crystal & space group & system & theory & Fermi velocity averaged over the Fermi surface [10⁵ m/s] \\
\hline
AgCoZn2 & No. 123 & -1% biaxial strain in the (001) plane & r2SCAN & 4.847 \\